Calculated properties

When a Se vacancy defect in orthorhombic Cu3NbSe2S2 [Cmm2] is calculated with DD-RSH-CAM, the transition level ε(+/0) measured from the VBM is 1.14 eV and the transition level ε(+/0) measured down from the CBM is 1.63 eV.
We ran r2SCAN meta-GGA on a complex of substitutional O on the N site and substitutional O on the N site in β-Si3N4 [P63/m] and found that its transition level ε(2+/0) measured from the VBM is 2.46 eV.
We ran DD-RSH-CAM on Mg vacancy in MgGa2SiAs4 [I-42m] and found that its transition level ε(−/2−) measured from the VBM is 0.77 eV and its transition level ε(−/2−) measured down from the CBM is 0.94 eV.
We ran r²SCAN with HSE06 band edges on an Ag-on-Ca antisite defect in monoclinic CaAgScS3 [P21/m] and found that its transition level ε(0/−) measured from the VBM is 0.02 eV and its transition level ε(0/−) measured down from the CBM is 1.54 eV.
We ran r²SCAN+rVV10 with HSE06 band edges on substitutional Zr on the Sb site in rhombohedral SbI3 and found that its transition level ε(+/0) measured from the VBM is 1.77 eV, its transition level ε(+/0) measured down from the CBM is 0.84 eV, its transition level ε(0/−) measured from the VBM is 1.82 eV, its transition level ε(0/−) measured down from the CBM is 0.79 eV, its transition level ε(−/2−) measured from the VBM is 2.01 eV and its transition level ε(−/2−) measured down from the CBM is 0.60 eV.
We ran HSE06 hybrid DFT on substitutional N on the Ge site in tetragonal In2GeSe [I-42d] (remark: further charges may be stable) and found that its transition level ε(+/0) measured from the VBM is 0.49 eV and its transition level ε(+/0) measured down from the CBM is 0.00 eV.
When substitutional Si on the Al site in CuPt-ordered Ga0.5Al0.5As [R3m] is calculated with HSE06 hybrid DFT, the transition level ε(+/0) measured from the VBM is 1.70 eV and the transition level ε(+/0) measured down from the CBM is 0.01 eV.
When a complex of substitutional Ca on the Hf site and substitutional Nb on the Hf site in monoclinic HfO2 [P21/c] is calculated with HSE06 hybrid DFT, the transition level ε(−/2−) measured from the VBM is 4.28 eV, the transition level ε(−/2−) measured down from the CBM is 1.41 eV, the transition level ε(2−/3−) measured from the VBM is 5.04 eV and the transition level ε(2−/3−) measured down from the CBM is 0.64 eV.